Simulation summary

Si dangling bond bonded to two Si atoms and one Ge atom near the SiO$_2$/strained Si$_{0.75}$Ge$_{0.25}$(110) interface, Si$_{0.75}$Ge$_{0.25}$ at the in-plane lattice constant of Si, 0.8 Å into the Si0.75Ge0.25 from interface 2, total charge 0, reaction: Si• + H2O → Si-OH + H by r2SCAN+rVV10 (remark: one path at one site in one model; the bonds that change differ from those named; the released atom ends up bonded, not free; not checked against measurements) -> transition-state energy relative to the isolated neutral dangling bond and gas-phase H$_2$O 0.67 eV, E$_{FS}$ − E(DB⁰) − E(H$_2$O, gas) 0.23 eV